Relaxed structures from a DFT study of the gas-phase oxidative addition NbCp(CO)3 + SiH2Cl2 → Nb(SiH2Cl)CpCl(CO)3

They can include metastable forms and fragments. Learned potentials proposed many of the starting structures.

A free molecule (8 C, 2 Cl, 7 H, 1 Nb, 3 O and 1 Si atoms, singlet), relaxed in ωB97X-D3(BJ):
22
pbc="F F F"
Nb 0.219 -0.474 -0.285
C -0.46 1.547 -1.365
H 0.158 2.048 -2.109
C -0.41 1.747 0.048
H 0.233 2.438 0.589
C -1.406 0.913 0.64
H -1.641 0.872 1.702
C -2.063 0.206 -0.414
H -2.888 -0.497 -0.304
C -1.472 0.595 -1.642
H -1.751 0.229 -2.63
C -0.797 -1.946 0.924
O -1.289 -2.698 1.618
C 2.09 0.447 -0.848
O 3.091 0.933 -1.07
C 0.152 -1.72 -2.062
O 0.112 -2.371 -2.991
Cl 1.936 -2.25 0.107
Si 1.397 -0.192 2.021
H 1.203 -1.336 2.948
H 2.859 0.059 1.934
Cl 0.726 1.448 3.187

The reactants' complex (8 C, 2 Cl, 7 H, 1 Nb, 3 O and 1 Si atoms, singlet), relaxed in ωB97X-D3(BJ):
22
pbc="F F F"
Nb 0.413 -0.289 -0.205
C -0.005 1.082 1.7
H 0.371 2.104 1.738
C -1.272 0.68 1.176
H -2.049 1.342 0.799
C -1.386 -0.732 1.334
H -2.244 -1.338 1.044
C -0.196 -1.197 1.95
H 0.026 -2.232 2.208
C 0.656 -0.08 2.181
H 1.638 -0.112 2.653
C -0.278 -1.151 -1.971
O -0.662 -1.675 -2.918
C 2.401 0.242 -0.486
O 3.487 0.583 -0.608
C 1.356 -2.134 -0.609
O 1.868 -3.131 -0.83
Cl -2.857 0.849 -1.892
Si -0.83 1.335 -1.791
H -0.436 1.42 -3.209
H 0.853 1.158 -1.193
Cl -0.855 3.279 -1.072

A free molecule (8 C, 2 Cl, 7 H, 1 Nb, 3 O and 1 Si atoms, singlet), relaxed in ωB97X-D3(BJ):
22
pbc="F F F"
Nb 0.039 -0.008 0.157
C -0.761 2.145 -0.473
H -0.194 3.059 -0.302
C -0.678 1.3 -1.628
H -0.067 1.482 -2.511
C -1.621 0.238 -1.455
H -1.86 -0.536 -2.182
C -2.274 0.439 -0.195
H -3.066 -0.18 0.226
C -1.749 1.615 0.392
H -2.004 2.002 1.377
C 1.862 1.131 0.206
O 2.814 1.748 0.189
C -0.829 -1.894 0.715
O -1.31 -2.889 0.97
C 0.891 -1.035 -1.448
O 1.3 -1.555 -2.377
Cl 0.194 0.272 2.641
Si 1.932 -1.497 1.326
H 2.946 -0.651 1.99
H 1.347 -2.448 2.294
Cl 3.089 -2.737 0.088
